| crystal | system | functional | remark | result |
|---|---|---|---|---|
| amorphous SiO2 surface bearing 4.1 OH per square nanometer | etch step (*O)SiF3 + SF4(g) → *OSF3 + SiF4(g) (SF4 breaking the last Si-O back bond; once the site has reacted with 2 HF), Si site, reactant r(Si-F) = 1.56, 1.57, 1.57 Å and r(Si-O) = 1.60 Å, rupture of the 1.60 Å bond, A_cell = 1.45 nm² | RPBE//r2SCAN+rVV10 | not checked against measurements; one patch of a glass that a learned potential made; one site of one small amorphous model; the surface is metastable, as it has a lower form | E_ads of the reactant (negative if bound) 0.08 eV; reaction energy from separated reactants to separated products 0.41 eV; ΔE_rxn (separated reactants → separated products, best site found) -0.33 eV; energy of the adsorbed products relative to the separated reactants 0.61 eV |
| clean Si(001) 2×1 | reaction SiH3Cl(g) → SiH2Cl* + H* (dissociative adsorption) at the two atoms of one dimer (bare Si and bare Si), 2.36 nm² supercell | r2SCAN+rVV10 | not checked against measurements | reactant adsorption energy (negative if bound) -0.48 eV; reaction energy relative to the separated reactants -2.35 eV |